Computed values

r2SCAN meta-GGA run on CaS3 (Aea2) finished: volume = 22.4 Å³ per atom
MACE-MPA-0 (machine-learned potential) run on AgMoRhW (Pmmm) finished: volume = 15.6 Å³ per atom
PET-OMAD-S (machine-learned potential) run on AgLaMo2O8 (I-4) finished: volume = 13.9 Å³ per atom
GGA-PBEsol run on CoPt8 (I4/mmm), (001) biaxial strain, ε = +1.5% finished: volume = 14.8 Å³ per atom
optPBE-vdW run on F6NO2V (Cmmm) finished: volume = 12.8 Å³ per atom
GGA-PBEsol run on SrLa2Se3 (P-3m1) finished: volume = 28.0 Å³ per atom
PET-OMat-S (machine-learned potential) run on ZnCd3SSe2Te (Cm) finished: volume = 28.7 Å³ per atom
r2SCAN meta-GGA run on Mo3Sn2V6Zn (Immm) (remark: doubtful) finished: volume = 15.5 Å³ per atom